Within r2SCAN ΔSCF on r2SCAN+rVV10 geometries, a surface Co atom (bonded to 7 Si, and to Hf of the adsorbate; 0.6 Å below the adsorbate-free surface's top heavy atom; one of 3 alike) beside reacted HfCl4 (split into Cl3Hf (on Co and Si) and Cl (on Co and Si)) on clean Si-Co-Si trilayer-terminated CoSi$_2$(111) (coverage = 0.91/nm2) (remark: its lab check passed, but had no case like this; other products may be lower) is found to have a Co 2p3/2 BE shift from the substrate signal of -0.11 eV, an initial-state contribution to the substrate-referenced cobalt 2p3/2 binding-energy shift of 0.03 eV and a relaxation contribution to the Co 2p3/2 chemical shift with respect to the substrate peak of -0.14 eV. A surface Co atom (bonded to 9 Co, and to W of the adsorbate; 0.1 Å above the adsorbate-free surface's top heavy atom) beside reacted W(CO)6 (split into C5O5W (on Co) and CO (on Co)) on bare Co(0001) (coverage 1.19 per nm²) was studied in RPBE ΔSCF on r2SCAN+rVV10 geometries (remark: its lab check passed, but had no case like this; other products may be lower; about the mean of a spin-split line), where its Co 2p3/2 BE shift from the substrate signal equals -0.17 eV.